Compound  Space group  Case  Theory  DOS near E_F (about ±0.4 eV) [states/eV per atom]
Ti2AlN  P63/mmc  Ag substituting for Al, 25% Ag  HISS  0.308